PET-OMAD-S (machine-learned potential) run on Cd4ZnTe5 (space group I-4m2, no. 119) finished: average volume per atom = 32.9 Å3/atom
HSE06 hybrid DFT run on SrO3 (space group Aea2, no. 41), fixed CaO3 cell finished: mean NN distance = 1.663 angstrom, mean Sr-site bond distance (CN = 12) = 2.659 angstrom